DFT results

We ran ωB97M-V without VV10//ωB97X-D3(BJ) on gaseous Co(NO) (name: nitrosylcobalt) (remark: not checked against measurements; a ground state's spin is unsure; spin-contaminated; lacks the spin-orbit correction) and found that its orientationally averaged static electronic polarizability is 10.4 Å^3.